Mo2C (Pbcn), Cl migration by the interstitial mechanism | PBEsol on rescaled r²SCAN geometries (remark: not checked against measurements; the lowest interstitial has a host atom off its site, which may take a high barrier to reach; in the undisturbed crystal it would dissolve less, bind to vacancies more strongly and perhaps move faster; the small cell strains the saddle, raising its energy; reaching this path from the most stable site may cost more) | [001] migration barrier ΔE_mig without zero-point vibrational energy (ZPVE) 0.67 eV | ZPE-corrected migration barrier in the [001] direction (ZPE from r2SCAN) 0.66 eV